Computed values

PtNiMnFe (P4/mmm, #123)
functional: PBEsol
theoretical Eg: 0.00 eV

TaZrCSi (R3m, #160)
functional: PBE
E_f: -0.56 eV per atom

Pd3PtCo3W (P-4m2, #115)
functional: MACE-MPA-0 (machine-learned potential)
B0: 204 GPa

ordered Ge0.4Si0.6C (P3m1, #156), +1.5% biaxial strain in the (0001) plane
functional: PET-OMat-S (machine-learned potential)
E_strained − E_unstrained: 7.899 meV/atom
avg. in-plane stress (+ = tension): 7.202 GPa